With PET-MAD-S 1.6 (machine-learned potential), we obtain for Al2BAs3 (I-4m2) (-1% biaxial strain in the (110) plane) a ΔE vs. the undeformed cell of 2.038 meV/atom and a half-trace of the in-plane stress tensor (compression negative) of -1.603 GPa.

With PET-OMAD-S (machine-learned potential), we obtain for trigonal scandium silver selenide ScAgSe2 (P-3m1, No. 164) ((0001) plane strained biaxially by +0.75%) a ΔE vs. the undeformed cell of 0.749 meV/atom and a half-trace of the in-plane stress tensor (compression negative) of 0.765 GPa.

With PET-OMat-S (machine-learned potential), we obtain for antifluorite Li2Se (Fm-3m) (-1% biaxial strain in the (111) plane) a ΔE vs. the undeformed cell of 0.941 meV/atom and a half-trace of the in-plane stress tensor (compression negative) of -0.851 GPa.

Calculations on the aluminum arsenide AlAs ((110) in-plane biaxial strain of +1.5%, no out-of-plane cell relaxation) with GGA-PBE yield a ΔE vs. the undeformed cell of 5.177 meV/atom and a half-trace of the in-plane stress tensor (compression negative) of 2.322 GPa.

Calculations on trigonal ordered Mg0.5Zn0.5O (P3m1, No. 156) ((0001) plane strained biaxially by -0.75%) with rigid-ion Morse (force field) yield a ΔE vs. the undeformed cell of 0.651 meV/atom and a half-trace of the in-plane stress tensor (compression negative) of -1.211 GPa.

With PET-OMat-S+D3(BJ) (machine-learned potential), we obtain for cubic BaF2 (Fm-3m) (+1.2% uniaxial strain along [001]) a ΔE vs. the undeformed cell of 0.629 meV/atom and a uniaxial stress (+ tensile, − compressive) of 0.819 GPa.

With PET-OMat-S (machine-learned potential), we obtain for hcp Hf (P63/mmc, No. 194) ((0001) in-plane biaxial strain of +2%, no out-of-plane cell relaxation) a ΔE vs. the undeformed cell of 12.93 meV/atom and a half-trace of the in-plane stress tensor (compression negative) of 4.456 GPa.

Calculations on tetragonal ordered Sc0.5Al0.5N (P-4m2, No. 115) ((001) in-plane biaxial strain of +2%, no out-of-plane cell relaxation) with LDA yield a ΔE vs. the undeformed cell of 10.77 meV/atom and a half-trace of the in-plane stress tensor (compression negative) of 6.928 GPa.